DFT results

r2SCAN meta-GGA gives Al4 Ti1 Y1 (F-43m) a principal EFG component Vzz at the Y site of 0.00 ×10²¹ V/m², a principal EFG component Vzz at the Ti site of 0.00 ×10²¹ V/m², a principal EFG component Vzz at the Al site of 0.55 ×10²¹ V/m², a η of the EFG at Al of 0.00, an unsigned quadrupole coupling constant (QCC) of Al of 1.94 MHz and a highest zero-field quadrupole resonance frequency of the Al nuclei of 0.581 MHz.
r2SCAN+rVV10 gives Ba1 Cl8 Gd2 (C2/m) a principal EFG component Vzz at the Ba site of 6.15 ×10²¹ V/m², a η of the EFG at Ba of 0.65, an unsigned quadrupole coupling constant (QCC) of Ba of 35.1 MHz, a highest zero-field quadrupole resonance frequency of the Ba nuclei of 18.7 MHz, a principal EFG component Vzz at the Gd site of 7.44 ×10²¹ V/m² and a η of the EFG at Gd of 0.11.